First-principles data

Q: What does r²SCAN+SOC give for the Ir2ZrCa (110) surface (P4/mmm) (t_film = 9.1 Å)?
A: The calculated band-gap energy is 0.0 eV.

Task: estimate the DFT (PBEsol) result for CdPb4S5 (Immm).
Answer: ΔEf -0.5 eV/atom

Q: What does DFT-LDA give for Cu2AgSn3Sb3 (R3)?
A: The ΔEf is 0.1 eV/atom.

Task: estimate the DFT (PBEsol) result for neutral Va_Au (site 5 of 7) in Au14MnGe (Amm2) (32-atom host supercell).
Answer: mean radial shift ⟨Δr⟩ of the defect's first neighbours (negative if inward) -0.061 Å and largest displacement of a host atom 0.140 Å